1. GaAl₅P₃Sb₃ in Pmm2, No. 25, neutral Ga-on-P antisite (site 2 of 2), 24-atom cell, chemical potentials of the pure elements: DFT-HSE06 (remark: doubtful: it includes the strain energy of another functional's geometry) E_form 3.35 eV
2. Fe6B2Si in Immm, neutral Fe vacancy (3-fold site), 36-atom cell, from the pure elements: SevenNet-0 (machine-learned potential) E_form 1.79 eV